Computed values

Cu1 Sn4 Ti1(101) surface in No. 124, film thickness 4.2 Å | PBEsol | electronic DOS in a window of about ±0.2 eV centered on the Fermi energy: 0.706 states/eV per atom
CaCu2Al in R3m, (11-20) surface, 4.2 Å film | r2SCAN | electronic DOS in a window of about ±0.2 eV centered on the Fermi energy: 0.808 states/eV per atom
ordered In0.25Ga0.75As0.25Sb0.75(010) surface in No. 8, film thickness 8.3 Å | PBEsol (remark: doubtful) | electronic DOS in a window of about ±0.2 eV centered on the Fermi energy: 0.319 states/eV per atom
Sc3PtGa5 in P-62m, (10-10) surface, 22.9 Å film | r2SCAN | electronic DOS in a window of about ±0.2 eV centered on the Fermi energy: 0.337 states/eV per atom
Co3 Ni1 Pt4(100) surface in No. 139, film thickness 3.8 Å | PBEsol | electronic DOS in a window of about ±0.2 eV centered on the Fermi energy: 1.570 states/eV per atom | spin polarisation in the vicinity of the Fermi level: -70.80 % | largest on-site spin moment: 2.109 Bohr magnetons
B1 Ni2 Pd1 in No. 63 | PBEsol | electronic DOS in a window of about ±0.2 eV centered on the Fermi energy: 0.639 states/eV per atom
Ge2 La2 Sc1, (100)-oriented film, thickness ≈ 8 Å, indices referred to the ordered cell, Lu substituted for the outermost La | HSE06 | electronic DOS in a window of about ±0.2 eV centered on the Fermi energy: 0.609 states/eV per atom
Bi1 Lu2 O2, (101)-oriented film, thickness ≈ 7 Å, indices referred to the ordered cell, Y substituted for the outermost Lu | r2SCAN | electronic DOS in a window of about ±0.2 eV centered on the Fermi energy: 0.200 states/eV per atom
N3 Sc2 Zr1(001) surface in No. 71, film thickness 14.3 Å | HSE06 | electronic DOS in a window of about ±0.2 eV centered on the Fermi energy: 0.251 states/eV per atom
La3 Ni1 Si3 in No. 44 | PBEsol | electronic DOS in a window of about ±0.2 eV centered on the Fermi energy: 0.811 states/eV per atom
NiCuAl2 in R3m, (11-20) surface, 6.8 Å film | HSE06 | electronic DOS in a window of about ±0.2 eV centered on the Fermi energy: 0.432 states/eV per atom
Ba1 Fe1 P1 in No. 129 | r2SCAN | electronic DOS in a window of about ±0.2 eV centered on the Fermi energy: 0.711 states/eV per atom
Al1 Cu2 Hf1 in No. 194 | rev-vdW-DF2 | electronic DOS in a window of about ±0.2 eV centered on the Fermi energy: 0.333 states/eV per atom
ScZrTiAl in P4/nmm, (100) surface, 6.2 Å film | r2SCAN+SOC | electronic DOS in a window of about ±0.2 eV centered on the Fermi energy: 1.449 states/eV per atom
C3 Cr1 Ta1 Zr1 in No. 44 | r2SCAN | electronic DOS in a window of about ±0.2 eV centered on the Fermi energy: 0.264 states/eV per atom | spin polarisation in the vicinity of the Fermi level: 40.39 % | largest on-site spin moment: 2.397 Bohr magnetons
Al4 Mo2 Sc1(101) surface in No. 139, film thickness 4.1 Å | LDA | electronic DOS in a window of about ±0.2 eV centered on the Fermi energy: 0.855 states/eV per atom
Cu2 Sn1 Te3(010) surface in No. 44, film thickness 19.3 Å | LDA | electronic DOS in a window of about ±0.2 eV centered on the Fermi energy: 0.120 states/eV per atom
Fe4Zn3 in I4/mmm, (001) surface, 10.0 Å film | BEEF-vdW | electronic DOS in a window of about ±0.2 eV centered on the Fermi energy: 0.730 states/eV per atom | spin polarisation in the vicinity of the Fermi level: 6.44 % | largest on-site spin moment: 2.244 Bohr magnetons
Nb, (001)-oriented film, roughly 14 Å in thickness, outermost Nb sites occupied by Mo | LDA | electronic DOS in a window of about ±0.2 eV centered on the Fermi energy: 0.816 states/eV per atom
Al1 C1 Nb1 Zr1(11-20) surface in No. 187, film thickness 6.3 Å | SOGGA | electronic DOS in a window of about ±0.2 eV centered on the Fermi energy: 0.651 states/eV per atom
Ag1 Ba2 Cu1(010) surface in No. 11, film thickness 6.9 Å | PBEsol | electronic DOS in a window of about ±0.2 eV centered on the Fermi energy: 0.819 states/eV per atom
HT-TiPtGe(010) surface, film thickness 3.9 Å | r2SCAN | electronic DOS in a window of about ±0.2 eV centered on the Fermi energy: 0.915 states/eV per atom
Mo4 Nb1 W2(110) surface in No. 69, film thickness 5.1 Å | HSE06 | electronic DOS in a window of about ±0.2 eV centered on the Fermi energy: 0.736 states/eV per atom
YZr3 in P63/mmc | PBEsol | electronic DOS in a window of about ±0.2 eV centered on the Fermi energy: 0.922 states/eV per atom
Ba2Mg2ScBi4 in C2/m, (001) surface, 21.6 Å film | PBEsol | electronic DOS in a window of about ±0.2 eV centered on the Fermi energy: 0.253 states/eV per atom
Ga1 Sc1 Ta1(001) surface in No. 129, film thickness 14.9 Å | rev-vdW-DF2 (remark: doubtful) | electronic DOS in a window of about ±0.2 eV centered on the Fermi energy: 0.551 states/eV per atom
Ge2 Ni1 Pd1 Pt2(11-20) surface in No. 156, film thickness 4.0 Å | r2SCAN | electronic DOS in a window of about ±0.2 eV centered on the Fermi energy: 0.559 states/eV per atom
Au3Ag8, (100) film, about 9 Å thick ({510} on the underlying cubic axes), with Pd for the outermost Ag | r2SCAN | electronic DOS in a window of about ±0.2 eV centered on the Fermi energy: 0.291 states/eV per atom
Ga2 Mg5 Rh4(001) surface in No. 2, film thickness 14.9 Å | HISS | electronic DOS in a window of about ±0.2 eV centered on the Fermi energy: 0.280 states/eV per atom
Au6 Cr1 Pd2 in No. 12 | LDA (remark: not the ground state) | electronic DOS in a window of about ±0.2 eV centered on the Fermi energy: 0.479 states/eV per atom | spin polarisation in the vicinity of the Fermi level: 28.59 % | largest on-site spin moment: 3.635 Bohr magnetons
Co1 Hf1 Si1(010) surface in No. 62, film thickness 9.5 Å | r2SCAN | electronic DOS in a window of about ±0.2 eV centered on the Fermi energy: 0.735 states/eV per atom
Al4 Cr3(100) surface in No. 139, film thickness 6.0 Å | AM05 (remark: doubtful: the cells may be in different spin or electronic states, so their differences needn't come from the stated change) | electronic DOS in a window of about ±0.2 eV centered on the Fermi energy: 0.570 states/eV per atom | spin polarisation in the vicinity of the Fermi level: -4.13 %